r2SCAN+rVV10 run on bare zinc-blende ZnS(110), surface Zn atom (bonded to 3 S, and to O of the adsorbate; 2.0 Å below the adsorbate-free surface's top heavy atom) beside reacted O3 (split into 3 × O (on S and Zn)), θ = 0.82 nm⁻² (remark: other products may be lower) finished: d_min(Zn–S) = 2.32 Å, longest Zn-S bond distance = 2.35 Å, bond length between surface Zn and adsorbate O = 1.99 Å